Calculated properties

* Li2BC9 (space group Amm2): r2SCAN calculated energy gap 0.00 eV
* Sb2B3N3 (space group P321): HSE06 calculated energy gap 1.26 eV
* Cu5Be2Si2BS10 (space group I-4): HSE06 calculated energy gap 2.89 eV
* MoPt2-type CrNi2 (space group Immm): r2SCAN calculated energy gap 0.00 eV
* YBiAl2O6 (space group Pmc21): DD-RSH-CAM with spin-orbit coupling calculated energy gap 4.71 eV
* Zr3B4P (space group P-6m2): r2SCAN calculated energy gap 0.00 eV
* LuSc6Se8 (space group Fm-3m): r2SCAN calculated energy gap 0.00 eV
* Ti3ZnN (space group Pm-3m): r2SCAN calculated energy gap 0.00 eV
* MgSb2I2 (space group P-3m1): r2SCAN+rVV10 calculated energy gap 1.40 eV
* AcCd2Zn2 (space group I4/mmm): r2SCAN calculated energy gap 0.00 eV
* Na2AgAuS2 (space group C2/m): r2SCANh calculated energy gap 2.53 eV
* Si2Te3 (disilicon tritelluride) (space group P-3): HSE06 calculated energy gap 2.64 eV [observed: Si2Te3 (hexagonal, P-31c): band gap 1.89 eV]